MoHfN [P4/nmm] / SG4 / lowest optical phonon at the zone centre (negative if imaginary) 124.8 cm⁻¹